First-principles data

HSE gives nickel cyanamide [P63/mmc, no. 194] a band gap by HSE06 of 3.29 eV.
HSE gives ordered Rb0.5Li0.5CrO2 [R-3m, no. 166] a narrowing of the HSE06 gap on aligning the spins of 0.51 eV and a HSE06 gap with parallel spins of 3.66 eV.
r²SCAN gives Hf6TcBi2 [P-62m] a formation energy of -0.24 eV/atom.
r²SCAN gives Cr4Re2B3 (chromium rhenium boride) [I4/mcm, no. 140] a density of 11.10 g/cm³, an energy above competing phases of 32 meV/atom, a cohesive energy of 5.55 eV/atom and a states at Fermi level of 0.69 per eV per atom.
r²SCAN gives intermetallic Li8Sn [I4/mmm, no. 139] a volume of 19.5 Å³/atom.
HSE predicts that CsNaThF6 (cesium sodium thorium fluoride) [F-43m, no. 216] has a theoretical band gap of 8.71 eV.
r²SCAN predicts that Eu3HF5 [Imm2, no. 44] has a volume of 16.1 Å³/atom.
r²SCAN predicts that K3MnO3Br [P63/m] has a density of 2.89 g/cm³ and a cohesive energy of 3.90 eV/atom.